| Compound | Space group | Case | Method | Remark | E_surf [J/m²] |
|---|---|---|---|---|---|
| MgAl2(CN2)4 | R-3m | (11-20) surface | r2SCAN+rVV10 | - | 0.5 |
| ZrTiVCrGe2 | P2_1/m | (11-2) surface | r2SCAN | - | 1.9 |
| Mg2V3O8 | P6_3mc | (10-13) surface | r2SCAN | may be polar | 1.1 |
| Y2Mn3Ni | R-3m | (11-23) surface | r2SCAN | - | 1.3 |
| BeSeO4 | I-4 | (301) surface | r2SCAN | may be polar | 0.7 |
| Th3BiSb3 | R3c | (10-10) surface | r2SCAN+rVV10 | may be polar | 1.1 |
| LiCaAs | Pnma | (210) surface | r2SCAN | - | 0.8 |
| B2 RbF | - | (110) surface | r2SCAN | - | 0.3 |
| CuMn2S3 | Ibam | (130) surface | r2SCAN | may be polar | 0.7 |
| Zr3NbNi2 | Fd-3m | (211) surface, spin polarisation off | r2SCAN | - | 2.1 |
| ScAu2In | Fm-3m | (331) surface | r2SCAN | - | 1.1 |
| TaWFe6 | R-3m | (10-14) surface | r2SCAN | - | 2.6 |
| Ba3Fe4Pd2As6 | I4/mmm | (001) surface | r2SCAN | - | 0.7 |
| CrCoAl2 | P4/mmm | (110) surface | r2SCAN | - | 1.9 |
| Cd3In4Se9 | C2 | (20-3) surface | r2SCAN+rVV10 | - | 0.6 |
| AlSi5B23 | P1 | (1-10) surface | r2SCAN+rVV10 | - | 2.1 |
| KTlHg2Te4 | I-42m | (301) surface | r2SCAN+rVV10 | perhaps lowered by a distortion | 0.2 |
| KSrNbVO6 | Fddd | (111) surface | r2SCAN | - | 0.9 |
| Nb8Mn12Be3Zn | P2/m | (101) surface, no spin | PBEsol | - | 3.2 |
| Cu2WS7 | Cm | (010) surface | r2SCAN+D4 | - | 0.7 |
| ScNiSb | F-43m | (210) surface, spin polarisation off | r2SCAN | perhaps lowered by a distortion | 0.4 |
| V2P | Pnnm | (110) surface | r2SCAN | - | 2.4 |
| SnNbO3F | Pna2_1 | (100) surface | r2SCAN | - | 0.5 |
| TiFeAl | Cmcm | (112) surface | PBEsol | - | 2.3 |
| Fe5B3 | I4/mcm | (103) surface | r2SCAN | - | 2.7 |
| MnIr3 | P63/mmc | (10-12) surface | r2SCAN | - | 2.6 |
| NaCdP | P4/nmm | (101) surface | r2SCAN | - | 0.5 |
| Mn4Rh3Pt | I4/mmm | (112) surface | r2SCAN | - | 2.2 |
| Mn2CuAl | P4/mmm | (101) surface | r2SCAN | - | 1.6 |
| Mg3MoN4 | P6_3mc | (21-30) surface | r2SCAN | - | 1.3 |
| Cu3GaSe3 | Cm | (20-1) surface | r2SCAN | - | 0.3 |
| ZnVS3 | C222_1 | (151) surface | r2SCAN+rVV10 | perhaps lowered by a distortion | 0.3 |